First-principles data

Task: estimate the optB86b-vdW result for C36 TaCo2.
Answer: electronic DOS in a window of about ±0.4 eV centered on the Fermi energy 1.381 states/eV per atom and max. atomic spin moment ms 0.004 μ_B